La substituting for Hf in a TiN(001)/monoclinic HfO2(010)/TiN(001) stack carrying 3.7 extra O atoms per nm², in m-HfO2, 10.8 Å from the outermost atomic plane of the electrode at interface 2, coordinated by 7 O, 9.4×10¹³ cm⁻² by LAK (remark: one site in one model; not checked against measurements) → formation energy at the electrode's Fermi level (against double hcp La and hcp Hf) 2.00 eV